{"compound": "CaZrF6", "space_group": "#12", "method": "r²SCAN", "static ε_r": 5.4}
{"compound": "ScHf2NbO8", "space_group": "#82", "method": "GGA-PBEsol", "static ε_r": 47.9}
{"compound": "Rb2ThAu2Te4", "space_group": "#12", "method": "r²SCAN", "remark": "doubtful", "static ε_r": 11.6}
{"compound": "Rb2CaCdAs2", "space_group": "P-4m2", "method": "GGA-PBEsol", "remark": "doubtful", "static ε_r": 13.5}
{"compound": "Sc2S2O6ClF", "space_group": "#6", "method": "GGA-PBEsol", "static ε_r": 8.6}
{"compound": "ordered Ga0.75In0.25N", "space_group": "#160", "method": "GGA-PBEsol", "remark": "doubtful", "static ε_r": 12.2}
{"compound": "Ag2Au2SnPbO4", "space_group": "#5", "system": "+1% (001) biaxial strain, out-of-plane dimension fixed", "method": "r²SCAN", "static ε_r": 14.5}
{"compound": "PbCd3Se2S2", "space_group": "#5", "system": "[001]–[010] shear strain: +4.5%", "method": "GGA-PBEsol", "static ε_r": 11.8}
{"compound": "Mg2SiO4", "space_group": "#164", "method": "r²SCAN", "static ε_r": 7.5, "experiment": "Mg2SiO4 (forsterite, Pnma): static permittivity = 6.22 (298 K, at 1 MHz)"}
{"compound": "BaZn2O3", "space_group": "#71", "method": "GGA-PBEsol", "static ε_r": 26.8}
{"compound": "SrInGaSe4", "space_group": "#23", "method": "r²SCAN+D4", "static ε_r": 11.4}
{"compound": "Al2Se3", "space_group": "#9", "system": "+2% (001) biaxial strain, out-of-plane dimension fixed", "method": "GGA-PBEsol", "static ε_r": 9.7}
{"compound": "ordered KBr0.75Cl0.25", "space_group": "#44", "method": "r²SCAN", "static ε_r": 3.8}
{"compound": "scheelite LuNbO4", "space_group": "#88", "method": "GGA-PBEsol", "static ε_r": 23.2, "experiment": "LuNbO4 (C2/c): static permittivity = 17.4 (ceramic, microwave frequency (GHz))"}
{"compound": "Cs2RbRhF6", "space_group": "#148", "system": "[11-20]–[0001] shear strain: +1.5%", "method": "r²SCAN", "remark": "doubtful: this method may have relaxed the cell to another structure than the given one", "static ε_r": 7.3}
{"compound": "MgHfSe3", "space_group": "R-3", "method": "GGA-PBEsol", "static ε_r": 25.8}
{"compound": "ZnC4H4S4", "space_group": "#5", "method": "GGA-PBEsol", "static ε_r": 4.9}
{"compound": "NaLi2SeCl", "space_group": "#107", "method": "GGA-PBEsol", "static ε_r": 7.4}
{"compound": "Ra2ZrSnO6", "space_group": "#225", "method": "GGA-PBEsol", "static ε_r": 24.0}
{"compound": "hexagonal InGaO3", "space_group": "P63/mmc", "method": "GGA-PBEsol", "remark": "doubtful: the differences between the cells may be largely numerical noise or rounding", "static ε_r": 12.8}
{"compound": "Sr2CdO3", "space_group": "#139", "system": "external pressure of 8 GPa", "method": "r²SCAN", "static ε_r": 22.1}
{"compound": "NaAlSnTe2Se2", "space_group": "#5", "method": "GGA-PBEsol", "static ε_r": 10.3}
{"compound": "Na2CdSnSeS3", "space_group": "#1", "method": "r²SCAN", "static ε_r": 7.5}
{"compound": "Na3TaSe3S", "space_group": "#8", "method": "GGA-PBEsol", "static ε_r": 6.6}